Simulation summary

Crystal; Space group; Method; Result
orthorhombic CoSr₂O₄; Ama2; a learned potential, which relaxed it where DFT didn't; "volume of the structure optimised with an ML potential alone 15.37 A^3/atom; energy of formation from structural optimisation using only a machine-learning force field -2.265 eV/atom; distance to the convex hull for the structure optimised solely with a machine-learnt potential 79 meV per atom"
cubic CdAu; I2₁3; r²SCAN; magnetic moment per atom 0.00 μ_B/atom